Formula & Space group & Method & Result \\
\hline
Al$_{5}$NP$_{3}$As & Imm2 & PET-OMat-S (machine-learned potential) & G$_{H}$ 49.01 GPa; E$_{Hill}$ 124.4 GPa; Hill-averaged Poisson ratio 0.269; Vickers hardness (empirical model) 7.400 GPa; v$_{L}$ (polycrystal) 7.434 km s⁻¹; polycrystalline shear wave velocity 4.177 km s⁻¹ \\
ordered Mg$_{0.5}$Zn$_{0.5}$S$_{0.5}$Se$_{0.5}$ & P3m1 & LDA & V/N 22.0 Å^3/atom \\